{"formula": "CoNi₂Cu", "sg": "P4/mmm, No. 123", "case": "on the lattice of CoPt2Cu", "xc": "optPBE-vdW", "net moment [μB/atom]": 0.75}
{"formula": "LaIrH₆", "sg": "R3̄m, No. 166", "case": "-1.2% biaxial strain in the (11-20) plane", "xc": "r2SCAN+D3(BJ)", "energy relative to the unstrained cell [meV/atom]": 1.370, "mean in-plane stress, positive in tension [GPa]": -2.008}
{"formula": "HfSnS₂Te₂", "sg": "P3m1, No. 156", "case": "+3% uniaxial strain along [11-20]", "xc": "MS-B86bl", "density of states within about 0.2 eV of the Fermi level [states/eV per atom]": 0.184}
{"formula": "LiYPdGe", "sg": "F-43m", "xc": "SevenNet-0 (machine-learned potential)", "remark": "without LO-TO splitting", "top optical phonon [cm-1]": 335}
{"formula": "YSF (yttrium sulfofluoride)", "sg": "Pnma, No. 62", "case": "-3% biaxial strain in the (001) plane", "xc": "DFT-PBEsol", "remark": "without LO-TO splitting", "top optical phonon [cm-1]": 457}
{"formula": "Mn₂PtSn", "sg": "F4̄3m, No. 216", "xc": "DFT-r2SCAN", "remark": "not the ground state", "energy of formation [eV/atom]": -0.24}
{"formula": "Y₃ZnNiCuAl₃", "sg": "P6̄, No. 174", "xc": "DFT-PBEsol", "volume [Å³/atom]": 18.6}
{"formula": "HgSnF₆", "sg": "R3̄, No. 148", "xc": "RPA@r2SCAN", "remark": "doubtful: it includes the strain energy of another functional's geometry", "energy of formation [eV/atom]": -2.20}
{"formula": "AgCuIn2Te4", "sg": "I-42m", "xc": "B3LYP", "volume [Å³/atom]": 34.2}
{"formula": "ZnCuO₂", "sg": "P4/mmm, No. 123", "xc": "vdW-DF-C09", "volume [Å³/atom]": 9.5}
{"formula": "InGaZnO4", "sg": "R3m", "case": "at 4 GPa", "xc": "MACE-MPA-0 (machine-learned potential)", "volume [Å³/atom]": 11.9}
{"formula": "Mn₂CoAl", "sg": "F4̄3m, No. 216", "case": "+1% uniaxial strain along [001]", "xc": "DFT-r2SCAN", "density [g/cm³]": 6.306, "mean distance to the nearest neighbour [Å]": 2.558, "shortest distance from Al to its first shell of neighbours [Å]": 2.558, "longest distance from Al to its first shell of neighbours [Å]": 2.558, "mean transverse strain [%]": -0.454}